Calculated properties

Crystal & Space group & Theory & ΔE$_f$ [eV atom⁻¹] \\
\hline
Ru2Co2NiAl5 & Amm2 & PBEsol & -0.65 \\